## intermetallic Cu$_{2}$Co$_{2}$Al$_{7}$ [C2/m, monoclinic]
r2SCAN results
mean distance between the copper site and the 11 closest atoms: 2.573 Å